Simulation summary

r2SCAN+rVV10 gives Fm-3m ZrC(100) on F-43m ZnS(100) a shortest interatomic distance across the interface of 2.01 Å and an interfacial dipole shift of -0.85 eV.
r2SCAN+rVV10 predicts that a film of MgAu(110) on AgI(110) has a shortest interatomic distance across the interface of 2.77 Å and an interfacial dipole shift of -0.50 eV.
r2SCAN+rVV10 gives a film of HfTe3(001) on monoclinic Ga2O3(100) a shortest interatomic distance across the interface of 3.31 Å and an interfacial dipole shift of -0.32 eV.
r2SCAN+rVV10 gives P6/mmm TiB2(10-12) on I-42m Ag2BaGeS4(001) a shortest interatomic distance across the interface of 1.87 Å and an interfacial dipole shift of -1.29 eV.
r2SCAN+rVV10 gives a film of CuAl2(110) on RbH(100) a shortest interatomic distance across the interface of 1.73 Å and an interfacial dipole shift of 3.68 eV.
r2SCAN+rVV10 predicts that a film of MgAg(110) on hexagonal Si3N4(10-10) has a shortest interatomic distance across the interface of 1.99 Å and an interfacial dipole shift of -1.48 eV.
r2SCAN+rVV10 predicts that a film of Mo(110) on CuGaS2(101) has a shortest interatomic distance across the interface of 2.33 Å and an interfacial dipole shift of 0.04 eV.
r2SCAN+rVV10 predicts that P4/mmm CoPt(001) on P63mc InN(11-20) has a shortest interatomic distance across the interface of 1.86 Å and an interfacial dipole shift of -0.11 eV.
r2SCAN+rVV10 predicts that a film of Pd13Te3(111) on GeSe(100) has a shortest interatomic distance across the interface of 2.37 Å and an interfacial dipole shift of 0.24 eV.
r2SCAN+rVV10 predicts that a film of FeAl6(001) on AlNbO4(001) has a shortest interatomic distance across the interface of 1.80 Å and an interfacial dipole shift of 0.93 eV.
r2SCAN+rVV10 predicts that a film of TiSi2(111) [Fddd] on LaBr3(10-10) has a shortest interatomic distance across the interface of 3.09 Å and an interfacial dipole shift of -0.16 eV.
r2SCAN+rVV10 gives Im-3 IrSb3(110) on R3m RbIO3(11-20) a shortest interatomic distance across the interface of 2.25 Å.
r2SCAN+rVV10 gives a film of LiZn(100) on CdZnTe2(100) [zincblende (110)] a shortest interatomic distance across the interface of 2.57 Å and an interfacial dipole shift of -0.84 eV.
r2SCAN+rVV10 gives a film of HfSi(001) on hexagonal CdS(11-20) a shortest interatomic distance across the interface of 2.38 Å and an interfacial dipole shift of -0.89 eV.
r2SCAN+rVV10 gives a film of PtSb(10-10) on Cu2ZnSiTe4(001) a shortest interatomic distance across the interface of 2.61 Å and an interfacial dipole shift of 0.12 eV.
r2SCAN+rVV10 predicts that a film of ScAl3(110) on ZnSe(110) has a shortest interatomic distance across the interface of 2.49 Å and an interfacial dipole shift of -1.20 eV.